Compound	System	Method	Remark	¹⁷O quadrupole coupling constant (C_Q) [MHz]
amorphous InGaZnO4	O atom (bonded to 2 Ga and 2 Zn; 2.83 Å from the defect) at an O vacancy (charge 0; the missing O was bonded to 1 In and 2 Ga; nearest metals Ga at 1.6 Å, Ga at 1.8 Å, In at 2.3 Å, Zn at 2.9 Å and Zn at 3.0 Å)	HSE06 on r²SCAN geometries	such values missed their lab check; a learned potential made the glass	-3.40